- monoclinic HfO2 (P21/c), interstitial N, charge +2, spin 1/2, about C1 symmetry, nucleus: O with 1 N at 1.35 Å and 3 Hf at 2.21 to 2.43 Å, 1.35 Å from the atom with the most spin: r2SCAN on HSE06 geometries (remark: in a test radical the isotropic part was over 25% off the all-electron value) isotropic ¹⁷O hyperfine constant A_iso -25.6 MHz, anisotropic ¹⁷O hyperfine coupling constant b (A∥ = a + 2b) -26.0 MHz
- alpha-quartz O₂Si (#154), tin-vacancy pair (SnSi–VO), charge -1, spin 1/2, about C1 symmetry, nucleus: O with 2 Si at 1.61 to 1.63 Å, 3.76 Å from the atom with the most spin: DD-PBE0 on HSE06 geometries isotropic ¹⁷O hyperfine constant A_iso -54.8 MHz, anisotropic ¹⁷O hyperfine coupling constant b (A∥ = a + 2b) -8.64 MHz, ¹⁷O NQCC -4.86 MHz, Voronoi spin population of the atom 0.055 electrons